Ca2Pt4CuGe3 [P-4m2] / r2SCAN / lattice parameter a 4.165 Å / c-axis length 10.53 Å
ordered Cd0.25Zn0.75Se0.5Te0.5 [No. 156], antimony-on-tellurium substitution (Sb_Te) (next to 3 Cd and 1 Zn), 25% Sb / r2SCAN / lattice parameter a 4.175 Å / c-axis length 14.23 Å / average distance from the dopant site to its 4 nearest neighbors 2.764 Å / relative change in mean atomic volume -1.004 %